r²SCAN predicts that gallium vanadate in Cmcm, #63 has a mean electron effective mass of 4.80 m_e. r2SCAN+rVV10 gives C20H20N4 in P-1 a calculated band gap of 2.87 eV. HSE predicts that Ba3O2Br2 in C2/m has a calculated band gap of 3.78 eV. r²SCAN predicts that LaCu4 in I-4m2, #119 has a permittivity at 633 nm (ε1) of -9.5 and a permittivity at 633 nm (ε2) of 13. r²SCAN gives KLaZnS3 in Pnma, #62 a mean electron effective mass of 1.50 m_e. r²SCAN gives Ti4RuCu in P4/mmm an absorption of a small sphere in water (400 to 700 nm) of 12 μm²/μm³ and an absorption of a small sphere in water (700 to 1350 nm) of 4.2 μm²/μm³. r²SCAN gives SLAO in I4mm, #107 a mean Bader basin volume (Sr) of 15.3 Å³, a mean Bader basin volume (La) of 17.7 Å³, a mean Bader basin volume (Al) of 3.2 Å³ and a mean Bader basin volume (O) of 13.1 Å³. r2SCAN+U shifted to the HSE06 gap gives RaMn(PO4)2 in C2/m an onset of direct absorption at 1 per μm of 3.58 eV, a calculated onset above band gap of 0.18 eV, an onset of direct absorption at 10 per μm of 3.85 eV, a direct absorption at 589 nm of 0.00 per μm and an efficiency of an ideal solar cell 0.5 μm thick by direct absorption of 1.0 %.